With hybrid DFT (HSE06), we obtain for an added Cl atom (bonded to 1 Si at 2.07 Å; 0.4 Å into the amorphous SiO2 from the interface) at a Si dangling bond (backed by three Si, a centre of the Pb family) with added Cl (charge 0; 0.2 Å into the Si from the interface) in a stack of Si(001) with an overlayer of SiO<sub>2</sub> (model 3) (remark: one small model of the interface) an IAO atomic charge of chlorine in the electronic ground state of -0.27 e.